[r2SCAN] rhombohedral LaAuZn2 in R3m: formation energy = -0.5 eV/atom
[rSCAN] cubic VMnGa2 in F-43m (remark: doubtful: a missing or small moment may come from starting with too little spin, or none): formation energy = 0.1 eV/atom
[TPSS] tetragonal Sr2Ca2Ru4SiGe3 in I4mm (remark: doubtful: it includes the strain energy of another functional's geometry): formation energy = -0.5 eV/atom
[LAK] cubic IrPTe in P2_13: formation energy = -0.5 eV/atom
[PET-OMat-S (machine-learned potential)] hexagonal Zr2Si (dizirconium silicide) in P6_3/mmc: formation energy = -0.6 eV/atom [experiment: Zr2Si (I4/mcm): formation enthalpy = -210 kJ/mol, or -0.724 eV/atom (298 K)]
[HSE06+D3(BJ)] monoclinic Hf4S5Te3 in Pm: formation energy = -1.5 eV/atom
[r2SCAN] tetragonal Ag2ZnPbTe4 in I-4: formation energy = -0.2 eV/atom
[PBEsol] tetragonal Rh2Cd3AuZn6 in I4mm: formation energy = -0.2 eV/atom
[r2SCAN] monoclinic PTeSe in C2/m: formation energy = 0.1 eV/atom
[BEEF-vdW] trigonal CuAu2BiIn in P3m1: formation energy = 0.0 eV/atom
[PET-OMAD-S (machine-learned potential)] Ti3Mo2Rh in P4/mmm: formation energy = -0.4 eV/atom
[PET-OMAD-S+D3(BJ) (machine-learned potential)] Hg2Zn3SeTe4 in R3m: formation energy = -0.2 eV/atom
[LDA] tetragonal NaAlI4 (sodium aluminum iodide) in I-4: formation energy = -1.2 eV/atom
[PBEsol] NbRuNiCu in Pmmm: formation energy = -0.2 eV/atom
[r2SCAN] orthorhombic Zn4GaSn in Pmmm: formation energy = 0.2 eV/atom
[r²SCAN+D3(BJ)] rhombohedral ScZn3GaO6 in R3m: formation energy = -2.3 eV/atom